First-principles data

Q: What does GGA-PBE give for ZnTaN2 [P-6m2, hexagonal] (at the lattice parameters of MnTaN2)?
A: The mean distance to the nearest neighbour is 2.145 Å and the mean distance from the Zn site to its 6 nearest neighbours is 2.200 Å.

Q: What does GGA-PBEsol give for rubidium hexafluoridobromate(V) [R-3, rhombohedral] (at the lattice parameters of CsBrF6)?
A: The mean distance to the nearest neighbour is 2.037 Å and the mean distance from the Rb site to its 12 nearest neighbours is 3.168 Å.

Q: What does r²SCAN give for AlSnTe2 [P4/mmm, tetragonal] (at the lattice parameters of InSnTe2)?
A: The mean distance to the nearest neighbour is 3.141 Å and the mean distance from the Al site to its 6 nearest neighbours is 3.152 Å.

Task: estimate the GGA-PBEsol result for TaMnB2 [Amm2] (+1.5% biaxial strain in the (010) plane, other dimensions held).
Answer: mean distance to the nearest neighbour 2.054 Å, shortest distance from B to its first shell of neighbours 1.818 Å and longest distance from B to its first shell of neighbours 1.818 Å

Q: What does GGA-PBE give for K2MoCl3Br3 [R3m, rhombohedral] (-2.25% [0001] uniaxial strain, lateral dimensions fixed)?
A: The mean distance to the nearest neighbour is 2.704 Å, the shortest distance from K to its first shell of neighbours is 3.561 Å and the longest distance from K to its first shell of neighbours is 3.666 Å.

Q: What does GGA-PBEsol give for CsCNS [Pnma, orthorhombic] (biaxially strained by +1% in the (001) plane, cell otherwise fixed)?
A: The mean distance to the nearest neighbour is 1.788 Å, the shortest distance from Cs to its first shell of neighbours is 3.137 Å and the longest distance from Cs to its first shell of neighbours is 3.378 Å.

Task: estimate the PBE+D3(BJ) result for beta-plumbous oxide (sheared by +4.5% between the [001] and [100] axes).
Answer: mean distance to the nearest neighbour 2.262 Å, shortest distance from Pb to its first shell of neighbours 2.262 Å and longest distance from Pb to its first shell of neighbours 2.510 Å

Task: estimate the GGA-PBEsol result for Fe6PtAu [P4/mmm] (+1.5% uniaxial strain along [110], other dimensions held).
Answer: mean distance to the nearest neighbour 2.605 Å, shortest distance from Au to its first shell of neighbours 2.615 Å and longest distance from Au to its first shell of neighbours 2.654 Å

Q: What does GGA-PBE give for ScGaN2 [R3m] (on the lattice of ScInN2)?
A: The mean distance to the nearest neighbour is 2.107 Å and the mean distance from the Ga site to its 4 nearest neighbours is 2.129 Å.

Task: estimate the GGA-PBE result for SrPbTi2O6 [P4/mmm, tetragonal] (-3% [001] uniaxial strain, lateral dimensions fixed).
Answer: mean distance to the nearest neighbour 2.106 Å, shortest distance from Pb to its first shell of neighbours 2.781 Å and longest distance from Pb to its first shell of neighbours 2.794 Å

Q: What does GGA-PBE give for lead zirconate titanate 50/50 [P4/mmm, tetragonal] (at the lattice parameters of Ca2ZrTiO6)?
A: The mean distance to the nearest neighbour is 2.134 Å and the mean distance from the Pb site to its 12 nearest neighbours is 2.846 Å.

Task: estimate the GGA-PBEsol result for sphalerite-type cadmium(II) telluride (+1% [111] uniaxial strain, lateral dimensions fixed).
Answer: mean distance to the nearest neighbour 2.820 Å, shortest distance from Te to its first shell of neighbours 2.820 Å and longest distance from Te to its first shell of neighbours 2.825 Å

Q: What does GGA-PBEsol give for CdPbSe2 [P3m1, trigonal] (at the lattice parameters of CdHgSe2)?
A: The mean distance to the nearest neighbour is 2.594 Å and the mean distance from the Pb site to its 4 nearest neighbours is 2.789 Å.

Q: What does GGA-PBE give for Li2TaNbO6 [R3, rhombohedral] (sheared by +1.2% between the [0001] and [1-100] axes)?
A: The mean distance to the nearest neighbour is 1.958 Å, the shortest distance from O to its first shell of neighbours is 1.899 Å and the longest distance from O to its first shell of neighbours is 2.373 Å.

Task: estimate the GGA-PBEsol result for BaSrRuO4 [I4mm, tetragonal] (biaxially strained by -4.5% in the (001) plane, cell otherwise fixed).
Answer: mean distance to the nearest neighbour 2.109 Å, shortest distance from Sr to its first shell of neighbours 2.511 Å and longest distance from Sr to its first shell of neighbours 2.627 Å

Task: estimate the GGA-PBE result for a sheet of HfS2 (on the lattice of HfSe2).
Answer: mean distance to the nearest neighbour 2.584 Å, height between the outermost atoms 2.782 Å and mean distance from the S site to its 3 nearest neighbours 2.584 Å

Task: estimate the r²SCAN result for Hf3N2O3 [Cmcm, orthorhombic] (+2.25% [001] uniaxial strain, lateral dimensions fixed).
Answer: mean distance to the nearest neighbour 2.086 Å, shortest distance from O to its first shell of neighbours 2.063 Å and longest distance from O to its first shell of neighbours 2.348 Å

Q: What does rev-vdW-DF2 give for MgPbO2 [P4mm, tetragonal] (at the lattice parameters of MgSnO2)?
A: The mean distance to the nearest neighbour is 2.122 Å and the mean distance from the Pb site to its 4 nearest neighbours is 2.320 Å.

Q: What does r²SCAN give for Ni3Sn2Bi2 [C2/m, monoclinic] (biaxially strained by +4.5% in the (001) plane, cell otherwise fixed)?
A: The mean distance to the nearest neighbour is 2.733 Å, the shortest distance from Sn to its first shell of neighbours is 2.731 Å and the longest distance from Sn to its first shell of neighbours is 2.851 Å.

Task: estimate the GGA-PBEsol result for an atomically thin sheet of PbSn3O4 (ε = +2.4% along the shortest lattice translation, zero transverse strain).
Answer: mean distance to the nearest neighbour 2.199 Å, height between the outermost atoms 2.372 Å, shortest distance from Sn to its first shell of neighbours 2.152 Å and longest distance from Sn to its first shell of neighbours 2.301 Å

Q: What does GGA-PBE give for La3InB [Pm-3m, cubic] (at the lattice parameters of La3InC)?
A: The mean distance to the nearest neighbour is 2.839 Å and the mean distance from the B site to its 6 nearest neighbours is 2.622 Å.

Q: What does LDA give for Hf2W2N5 [C2/m, monoclinic] (biaxially strained by +4.5% in the (001) plane, cell otherwise fixed)?
A: The mean distance to the nearest neighbour is 2.120 Å, the shortest distance from N to its first shell of neighbours is 2.023 Å and the longest distance from N to its first shell of neighbours is 2.357 Å.

Task: estimate the r²SCAN result for InAl3O6 [Cm, monoclinic] (biaxially strained by +2.4% in the (010) plane, cell otherwise fixed).
Answer: mean distance to the nearest neighbour 1.837 Å, shortest distance from O to its first shell of neighbours 1.759 Å and longest distance from O to its first shell of neighbours 2.206 Å

Q: What does GGA-PBEsol give for YScSi2O7 [C2, monoclinic] (biaxially strained by +1.6% in the (100) plane, cell otherwise fixed)?
A: The mean distance to the nearest neighbour is 1.749 Å, the shortest distance from Si to its first shell of neighbours is 1.652 Å and the longest distance from Si to its first shell of neighbours is 1.659 Å.